[GGA-PBEsol] lone Au adatom on 1.5% biaxially compressed Rh(111) (remark: not checked against measurements): lowest hopping diffusion barrier = 0.131 eV